Cu3PS4 (I-42m) was studied in DFT (r2SCAN) (remark: signs depend on the cell's orientation), where its lattice contribution to the linear electro-optic coefficient r41 equals 0.37 pm/V and its lattice contribution to the linear electro-optic coefficient r63 equals 0.00 pm/V.
Within r²SCAN + spin-orbit coupling, valence-band holes in LuCuSn (P63mc) (remark: The undoped crystal's own electrons and holes change the coefficient by 10 μV/K or more up to 10²¹ per cm³ at 300 K, up to 10²¹ at 600 K and up to 10²¹ at 900 K, and the second set's often at heavier doping and lower temperature too. Those values, of which some even have their sign reversed, hang on the overlap, and on giving electrons and holes the same relaxation time. r2SCAN can close a real gap. HSE06 gives these bands no gap) is found to have a Seebeck coefficient α for a doping density of 1e+18/cm³ at room temperature of -11 μV/K, a Seebeck coefficient α for a doping density of 1e+19/cm³ at room temperature of -11 μV/K, a Seebeck coefficient α for a doping density of 1e+20/cm³ at room temperature of -11 μV/K and a Seebeck coefficient α for a doping density of 1e+21/cm³ at room temperature of -7 μV/K.
Mg2Ge3O8 (C2/m) was studied in DFT (r2SCAN), where its Mg rms displacement from equilibrium along a, ⟨u_a²⟩^(1/2), at 298 K equals 0.070 Å, its Mg rms displacement from equilibrium along b, ⟨u_b²⟩^(1/2), at 298 K equals 0.069 Å, its rms displacement of Mg along c at 298 K equals 0.081 Å, its Ge rms displacement from equilibrium along a, ⟨u_a²⟩^(1/2), at 298 K equals 0.066 Å, its Ge rms displacement from equilibrium along b, ⟨u_b²⟩^(1/2), at 298 K equals 0.054 Å and its rms displacement of Ge along c at 298 K equals 0.057 Å.
Within r²SCAN+rVV10, Sn3(BF4)F5 (P21/c) (remark: without LO-TO splitting) is found to have a highest phonon wavenumber at q = 0 (without LO–TO splitting) of 1134 cm⁻¹.
Within DFT (r2SCAN), the calcium 2p core state in CaMg2As2 (P-3m1) (reference: calcium, in space group 225) is found to have a VBM-referenced binding energy (BE) of 345.93 eV, a binding energy shift ΔEB of -0.27 eV, an initial-state component of the XPS chemical shift of -1.50 eV and a core-level shift due to final-state effects of 1.23 eV.
Valence-band holes in ZnGa3ON3 (P1) was studied in r²SCAN + spin-orbit coupling, where its maximum power factor per unit relaxation time (PF/τ) for Seebeck magnitudes ≥ 100 μV/K at room temperature equals 11 ×10¹⁰ W/(m K² s).
CoPdP (P4/nmm) was studied in DFT (r2SCAN), where its rms displacement of Co along c at 298 K equals 0.071 Å, its r.m.s. amplitude of thermal vibration of Co transverse to the c-axis at T = 298 K equals 0.060 Å, its rms displacement of Pd along c at 298 K equals 0.070 Å, its r.m.s. amplitude of thermal vibration of Pd transverse to the c-axis at T = 298 K equals 0.099 Å, its rms displacement of P along c at 298 K equals 0.061 Å and its r.m.s. amplitude of thermal vibration of P transverse to the c-axis at T = 298 K equals 0.070 Å.
Within DFT (r2SCAN), BaAg2TiS4 (I222) is found to have an upper limit of the phonon spectrum of 440 cm⁻¹, a highest zone-center longitudinal optical phonon frequency of 440 cm⁻¹, an average phonon frequency ⟨ω⟩ of 170 cm⁻¹, a Debye temperature from the mean phonon frequency of 326 K, a largest frequency gap in the phonon band structure of 82 cm⁻¹ and a ZPE of 31.6 meV/atom.
Within r²SCAN+U, β-FeMoO4 (C2/m) is found to have a magnetic moment per atom of 0.00 μB per atom.
CoGeRuO6 (P-31c) (at 300 K) was studied in r²SCAN+U, where its phonon frequency below which 50% of the heat is carried for a grain size of 100 nm equals 100 cm⁻¹ and its phonon frequency below which 90% of the heat is carried for a grain size of 100 nm equals 219 cm⁻¹.
KYW2O8 (C2/c) was studied in DFT (r2SCAN), where its ε(0) equals 12.7.
Within DFT (r2SCAN), Y3CuSnS7 (P63) (at 300 kelvin) is found to have a frequency below which phonons contribute 50% of κL of 38 cm⁻¹ and a frequency below which phonons contribute 90% of κL of 111 cm⁻¹.
Within DFT (r2SCAN), rock-salt HfN (Fm-3m) is found to have a wavenumber shift per unit pressure of the highest-lying mode of 3.5 cm-1/GPa, a γi of the highest-frequency mode of 1.97, a lowest mode gamma of vibrations at 50 cm-1 or higher of 1.97 and a K of 282 GPa. Measurements on it find a bulk modulus of 260 GPa.
Negative charge carriers (e⁻) in Cu2WSe4 (I-42m) was studied in HSE06 + spin-orbit coupling, where its Seebeck coefficient α for a doping density of 1e+18/cm³ at 600 K equals -762 μV/K, its Seebeck coefficient α for a doping density of 1e+19/cm³ at 600 K equals -564 μV/K, its Seebeck coefficient α for a doping density of 1e+20/cm³ at 600 K equals -368 μV/K and its Seebeck coefficient α for a doping density of 1e+21/cm³ at 600 K equals -187 μV/K.
Negative charge carriers (e⁻) in SnGe3Te4 (R3m) was studied in r²SCAN + spin-orbit coupling (remark: The undoped crystal's own electrons and holes change the coefficient by 10 μV/K or more up to 10¹⁸ per cm³ at 300 K, up to 10¹⁹ at 600 K and up to 10²⁰ at 900 K, and the second set's often at heavier doping and lower temperature too. Those values, of which some even have their sign reversed, hang on the gap, and on giving electrons and holes the same relaxation time. r2SCAN usually makes a gap too narrow. HSE06 gives these bands a gap of 0.17 eV), where its Seebeck coefficient α for a doping density of 1e+18/cm³ at room temperature equals -278 μV/K, its Seebeck coefficient α for a doping density of 1e+19/cm³ at room temperature equals -197 μV/K, its Seebeck coefficient α for a doping density of 1e+20/cm³ at room temperature equals -88 μV/K and its Seebeck coefficient α for a doping density of 1e+21/cm³ at room temperature equals -56 μV/K.
Within DFT (r2SCAN), KZn2(BO3)Br2 (R32) (remark: signs depend on the cell's orientation) is found to have a lattice contribution to the linear electro-optic coefficient r11 of 0.08 pm/V and a lattice contribution to the linear electro-optic coefficient r41 of -0.06 pm/V.
Within DFT (r2SCAN), PtS (P42/m) is found to have a centroid of the Pt-projected phonon DOS of 128 cm⁻¹ and a centroid of the S-projected phonon DOS of 359 cm⁻¹.
CsTlPb (Cm) was studied in DFT (r2SCAN), where its upper limit of the phonon spectrum equals 110 cm⁻¹, its average phonon frequency ⟨ω⟩ equals 52 cm⁻¹, its Debye temperature from the mean phonon frequency equals 99 K, its largest frequency gap in the phonon band structure equals 11 cm⁻¹, its ZPE equals 9.6 meV/atom and its cV(298 K) equals 0.137 kJ/(kg K).
Within r²SCAN + spin-orbit coupling, negative charge carriers (e⁻) in MgZnTe2 (P3m1) is found to have a maximum power factor per unit relaxation time (PF/τ) for Seebeck magnitudes ≥ 100 μV/K at 600 K of 4.4 ×10¹⁰ W/(m K² s).
Valence-band holes in Ca(HSeO3)2·H2O (P-1) was studied in HSE06 + spin-orbit coupling (remark: The holes are so heavy that they may hop rather than move in bands, which the calculation assumes), where its Seebeck coefficient α for a doping density of 1e+18/cm³ at 900 K equals 785 μV/K, its Seebeck coefficient α for a doping density of 1e+19/cm³ at 900 K equals 587 μV/K, its Seebeck coefficient α for a doping density of 1e+20/cm³ at 900 K equals 388 μV/K and its Seebeck coefficient α for a doping density of 1e+21/cm³ at 900 K equals 186 μV/K.
Within PBEsol + spin-orbit coupling, orthorhombic CuTe is found to have an EPC constant λ of 0.55, a relative contribution of the three lowest phonon branches to λ of 65 %, a superconducting critical temperature Tc of 0.63 K, a superconducting critical temperature Tc (anisotropic calculation) of 2.1 K, a McMillan Tc of 0.77 K and an Allen-Dynes superconducting critical temperature of 0.79 K.
Holes in MgTiN2 (R-3m) was studied in r²SCAN + spin-orbit coupling (remark: The undoped crystal's own electrons and holes change the coefficient by 10 μV/K or more up to 10¹⁸ per cm³ at 600 K and up to 10¹⁹ at 900 K, and the second set's often at heavier doping and lower temperature too. Those values hang on the gap, and on giving electrons and holes the same relaxation time. r2SCAN usually makes a gap too narrow. HSE06 gives these bands a gap of 1.27 eV), where its Seebeck coefficient α for a doping density of 1e+18/cm³ at room temperature equals 491 μV/K, its Seebeck coefficient α for a doping density of 1e+19/cm³ at room temperature equals 297 μV/K, its Seebeck coefficient α for a doping density of 1e+20/cm³ at room temperature equals 126 μV/K and its Seebeck coefficient α for a doping density of 1e+21/cm³ at room temperature equals 58 μV/K.
Within DFT (r2SCAN), MgScRhO4 (Imma) is found to have a Rh rms displacement from equilibrium along a, ⟨u_a²⟩^(1/2), at 298 K of 0.058 Å, a Rh rms displacement from equilibrium along b, ⟨u_b²⟩^(1/2), at 298 K of 0.053 Å, an rms displacement of Rh along c at 298 K of 0.057 Å, an O rms displacement from equilibrium along a, ⟨u_a²⟩^(1/2), at 298 K of 0.072 Å, an O rms displacement from equilibrium along b, ⟨u_b²⟩^(1/2), at 298 K of 0.071 Å and an rms displacement of O along c at 298 K of 0.074 Å.
Within DFT (r2SCAN), Ba4BiInO8 (Cmmm) is found to have a theoretical smallest direct gap of 2.03 eV and a theoretical Eg^SOC of 1.94 eV.